[r2SCAN-D4/SMD//B3LYP-D4 with no outer waters] aqueous conversion of [Si(C4H4O5)(OH)2(H2O)] (trigonal bipyramidal, singlet, ligand bound by 1 alcohol O and 1 carboxyl O, protonated at carboxyl O) to [Si(C4H4O5)(OH)2] (tetrahedral, singlet, ligand bound by 1 alcohol O and 1 carboxyl O, protonated at carboxyl O), balanced by liquid water; ligand, in any protonation state: L-malate (remark: not checked against measurements): standard Gibbs energy change (ΔG°, 25 °C) = -2.4 kJ/mol